{"compound": "Ni₂PtP", "space_group": "Cmcm, No. 63", "method": "DFT-r2SCAN", "hyperbolic window width [eV]": 0.00, "average interband contribution to Im(ε) in the 800–2500 nm range": 34}
{"compound": "PdAgAl₂", "space_group": "P4/mmm, No. 123", "method": "DFT-r2SCAN", "hyperbolic window width [eV]": 0.00, "average interband contribution to Im(ε) in the 800–2500 nm range": 9.9}
{"compound": "Sc₄PdZn₃", "space_group": "P4/mmm, No. 123", "method": "DFT-r2SCAN", "hyperbolic window width [eV]": 0.00, "average interband contribution to Im(ε) in the 800–2500 nm range": 18}
{"compound": "Mg2In9Ga", "space_group": "P4/mmm", "method": "DFT-r2SCAN", "hyperbolic window width [eV]": 0.00, "average interband contribution to Im(ε) in the 800–2500 nm range": 103}
{"compound": "Te", "space_group": "C2/m", "method": "r2SCAN+rVV10", "hyperbolic window width [eV]": 0.24, "average interband contribution to Im(ε) in the 800–2500 nm range": 138}
{"compound": "SrRh2Ga2", "space_group": "P4/nmm", "method": "DFT-r2SCAN", "hyperbolic window width [eV]": 0.00, "average interband contribution to Im(ε) in the 800–2500 nm range": 41}
{"compound": "MnCo", "space_group": "R3̄m, No. 166", "method": "DFT-r2SCAN", "hyperbolic window width [eV]": 0.00, "average interband contribution to Im(ε) in the 800–2500 nm range": 46}
{"compound": "Ba₂IrAgC", "space_group": "P4/mmm, No. 123", "method": "DFT-r2SCAN", "hyperbolic window width [eV]": 0.37, "average interband contribution to Im(ε) in the 800–2500 nm range": 7.1}
{"compound": "RaCe2Mn2O7", "space_group": "I4/mmm", "method": "r2SCAN+U", "hyperbolic window width [eV]": 0.00, "average interband contribution to Im(ε) in the 800–2500 nm range": 4.6}
{"compound": "Sr₂ZrTaO₆", "space_group": "C2/m, No. 12", "method": "DFT-r2SCAN", "hyperbolic window width [eV]": 0.00, "average interband contribution to Im(ε) in the 800–2500 nm range": 0.07}
{"compound": "Ca₂CuAu₄Si₃", "space_group": "P4̄m2, No. 115", "method": "DFT-r2SCAN", "hyperbolic window width [eV]": 0.00, "average interband contribution to Im(ε) in the 800–2500 nm range": 28}
{"compound": "MgRh₄", "space_group": "I4/m, No. 87", "method": "DFT-r2SCAN", "hyperbolic window width [eV]": 0.00, "average interband contribution to Im(ε) in the 800–2500 nm range": 89}